Simulation summary

compound; space group; case; theory; remark; net spin moment of the cell [μB]; largest spin moment on one atom [μB]
cubic ordered Mg0.75Zn0.25O; Pm-3m; substitutional Ag on the Zn site (Ag(Zn)), 1 in every 4 substituted; LDA; doubtful; 0.409; 0.121